We ran GGA-PBEsol on Sr4SnAs (Cmcm) and found that its enthalpy of formation is -0.69 eV/atom.